First-principles data

## NaSrP (space group P-62m), temperature: 300, carriers: electrons, doping: 19
r2SCAN results
best-to-worst-axis S²σ ratio at 300 K from AMSET, at the electron concentration that maximizes the best-axis S²σ: 4.8
peak n-type ZT at 300 K with an assumed lattice thermal conductivity: 0.15
conduction-band deformation potential: 2.6 eV
AMSET input high-frequency relative permittivity: 6.7
zero-frequency dielectric constant ε(0) given to AMSET: 15.7

## Rb6AlSb3 (space group P2_1/m), temperature: 300, carriers: electrons, doping: 19
r2SCAN results
best-to-worst-axis S²σ ratio at 300 K from AMSET, at the electron concentration that maximizes the best-axis S²σ: 2.6
peak n-type ZT at 300 K with an assumed lattice thermal conductivity: 0.13
conduction-band deformation potential: 1.5 eV
AMSET input high-frequency relative permittivity: 6.1

## CuZn2AlS4 (space group I-42m), temperature: 300, carriers: electrons, doping: 19
r2SCAN results
best-to-worst-axis S²σ ratio at 300 K from AMSET, at the electron concentration that maximizes the best-axis S²σ: 1.0
peak n-type ZT at 300 K with an assumed lattice thermal conductivity: 0.14
conduction-band deformation potential: 6.8 eV
AMSET input high-frequency relative permittivity: 5.7

## calcite LuBO3, temperature: 300, carriers: electrons, doping: 19
r2SCAN results
best-to-worst-axis S²σ ratio at 300 K from AMSET, at the electron concentration that maximizes the best-axis S²σ: 1.0
peak n-type ZT at 300 K with an assumed lattice thermal conductivity: 0.08
conduction-band deformation potential: 5.1 eV
AMSET input high-frequency relative permittivity: 3.3
zero-frequency dielectric constant ε(0) given to AMSET: 11.8
effective polar-optical-phonon (POP) energy: 49 meV

## orthorhombic BaSi2 (space group Pnma), temperature: 300, carriers: electrons, doping: 19
r2SCAN results
best-to-worst-axis S²σ ratio at 300 K from AMSET, at the electron concentration that maximizes the best-axis S²σ: 5.2
peak n-type ZT at 300 K with an assumed lattice thermal conductivity: 0.30
conduction-band deformation potential: 2.6 eV
AMSET input high-frequency relative permittivity: 10.3
zero-frequency dielectric constant ε(0) given to AMSET: 17.3